{"compound": "InGaZnO₄ quenched into the amorphous state at 3 K ps⁻¹", "system": "Ga atom (bonded to 5 O; 2.93 Å from the defect) at an O vacancy holding one H (charge -1; as H on metal; the missing O was bonded to 2 Ga and 1 Zn; nearest metals Ga at 1.6 Å, Zn at 1.7 Å, Ga at 2.1 Å, Ga at 3.1 Å and Zn at 3.5 Å)", "method": "HSE06 on r2SCAN geometries", "remark": "such values missed their lab check; a learned potential made the glass; it may ionize in a larger cell; metals trap two of the electrons, and in HSE06 such forms are almost never as stable as charge +1", "⁷¹Ga quadrupolar coupling constant C_Q [MHz]": -19.5}
{"compound": "single gas-phase pair of neutral Ga and Lu atoms", "system": "lowest electronic state found, spin-unrestricted", "method": "scalar-relativistic Hartree-Fock", "remark": "unlike r2SCAN's", "number of spin-up minus spin-down electrons with the atoms 0.9 Å apart": 4, "number of spin-up minus spin-down electrons with the atoms 1 Å apart": 4, "number of spin-up minus spin-down electrons with the atoms 1.1 Å apart": 4, "number of spin-up minus spin-down electrons with the atoms 1.2 Å apart": 2, "number of spin-up minus spin-down electrons with the atoms 1.3 Å apart": 2, "number of spin-up minus spin-down electrons with the atoms 1.4 Å apart": 2}
{"compound": "HfO₂(-111) (monoclinic, hydroxylated, 2.3 terminal OH nm⁻² + 2.3 bridging OH nm⁻²)", "system": "surface O atom (bonded to 3 Hf, and to B of the adsorbate; 1.0 Å below the adsorbate-free surface's top heavy atom) beside intact adsorbed BF3, coverage 0.76 per nm²", "method": "PBEsol ΔSCF on r2SCAN+rVV10 geometries", "remark": "its lab check passed, but had no case like this", "binding energy Eb of the oxygen 1s level with respect to the vacuum level of the surface without adsorbates (calibrated to one measured line) [eV]": 536.75, "O 1s chemical shift referenced to the substrate's own O 1s line [eV]": 1.40}
{"compound": "SiO₂(101) surface (α-cristobalite) bearing 4.9 OH/nm² as single silanols", "system": "reaction O-SiH3* + NH3 → O-SiH2(NH2)* + H2 (co-reactant's ligand exchange; following O-H* + SiH3(NiPr2) → O-SiH3* + HNiPr2; the grafted Si is bonded to one O of the surface), 1.63 nm² cell", "method": "r2SCAN+rVV10", "remark": "this method missed its lab check on barriers; a higher saddle may lie on the way", "forward reaction barrier from the adsorbed state [eV]": 1.20, "relative energy of the transition state (zero = separated reactants) [eV]": 0.49, "activation energy of the reverse reaction starting from the adsorbed products [eV]": 1.48}
{"compound": "bare TiN(100)", "system": "MoO2Cl2 adsorbed on a full inhibitor layer of pyrrole (bound by pyrrole → C4H4N* + ½ H2; 3.9 per nm²), 1.78 nm² cell", "method": "transition-state theory on optB88-vdW//r2SCAN+rVV10", "remark": "not checked against measurements; the inhibitors move aside, over an unknown barrier; with estimated vibrations", "Arrhenius activation energy of molecular desorption at 400 °C [eV]": 1.90, "log10 of the molecular desorption rate constant in s⁻¹ at 250 °C": 0.8, "log10 of the molecular desorption rate constant in s⁻¹ at 400 °C": 4.9, "log10 of the molecular desorption rate constant in s⁻¹ at 550 °C": 7.5}
{"compound": "amorphous SiO₂ network averaging 1/6 OH group per Si atom (model stoichiometry Si₃₆O₇₅H₆)", "system": "one Ne atom, at one cell's lowest site, centred 3.15 Å from the nearest atom of the undisturbed glass, closest contact Ne to O 3.15 Å", "method": "PBE0-D3(BJ) on r2SCAN+rVV10 geometries", "remark": "not checked against measurements; the glass is a bond-switching model", "gas insertion energy E_ins (w.r.t. the free gas, negative for binding) [eV]": -0.09}
{"compound": "alpha-Al2O3", "space_group": "R-3c", "system": "Ge on Al's site, charge -1, no free-carrier scattering, 1e20 defects/cm³, averaged over directions", "method": "HSE06 (partly with r2SCAN force constants) + T-matrix and Boltzmann transport", "remark": "the same calculation in r2SCAN missed its lab check on dopants that give free carriers; the defect's scattering is probably a little low", "phononic thermal conductivity kph at 200 K [W/m-K]": 43.9, "phononic thermal conductivity kph at 400 K [W/m-K]": 20.3, "phononic thermal conductivity kph at 600 K [W/m-K]": 14.0}
{"compound": "gallium zinc oxide (amorphous, 2 Ga per 1 Zn)", "system": "O atom (bonded to 2 Ga and 1 Zn; 2.65 Å from the defect) at interstitial H (charge -1; as H on metal; nearest metals Ga at 1.6 Å, Ga at 2.1 Å, Ga at 2.9 Å, Zn at 3.1 Å and Zn at 3.2 Å)", "method": "DFT-r2SCAN", "remark": "such values missed their lab check; a learned potential made the glass; usually not the lowest form at this charge; includes a lasting rearrangement of the glass", "¹⁷O quadrupolar coupling constant C_Q [MHz]": 5.62, "EFG asymmetry parameter η": 0.58}
{"compound": "reaction AlH2(acac)* → AlH2* + acac* on Al-terminated θ-CuAl2(001)", "system": "acac: acetylacetonate", "method": "optB88-vdW//rev-vdW-DF2", "remark": "the same calculation in rev-vdW-DF2 missed its lab check; the surface itself rearranges; DFT didn't follow the whole path", "activation energy (Ea) relative to the adsorbed reactant state [eV]": 1.09}
{"compound": "single tin atom on free-standing monolayer 1H-MoS₂ with O in place of both S atoms of one column", "method": "RPBE on r2SCAN+rVV10 geometries", "remark": "not checked against measurements; assumes that the spin changes freely", "barrier to cross the sheet from its landing position [eV]": 5.69}
{"compound": "gaseous GaMe(NH2)2", "system": "name: diamido(methyl)gallium", "method": "PBE0-D3(BJ)//ωB97X-D3(BJ)", "VIE [eV]": 8.60}
{"compound": "amorphous InGaZnO_x (In/Ga/Zn molar ratio 1/3/2)", "system": "Zn atom (neighbours O at 1.94, 1.98 and 2.11 Å; H at 1.63 Å; nearest metal Ga at 3.00 Å; 1.63 Å from the defect) at an O vacancy holding one H (charge -1; as H on metal; the missing O was bonded to 1 In, 1 Ga and 2 Zn; nearest metals Ga at 1.5 Å, Zn at 1.9 Å, Zn at 2.6 Å, In at 2.7 Å and Ga at 3.6 Å)", "method": "HSE06 on r2SCAN geometries", "remark": "such values missed their lab check; a learned potential made the glass; it may ionize in a larger cell; metals trap two of the electrons, and in HSE06 such forms are almost never as stable as charge +1", "⁶⁷Zn quadrupole coupling C_Q (eQV_zz/h) [MHz]": -22.5, "EFG asymmetry parameter η": 0.29}